Simulation summary

With r²SCAN+rVV10, we obtain for CsHf12RhZn3Bi4 (space group Amm2) a density of 11.16 g/cm³, an energy above competing phases of 52 meV/atom, a cohesive energy of 5.16 eV/atom and a states at Fermi level of 0.58 per eV per atom.
With r²SCAN, we obtain for Li48MoO22N (space group Pm) a density of 2.26 g/cm³, an energy above competing phases of 200 meV/atom and a cohesive energy of 3.71 eV/atom.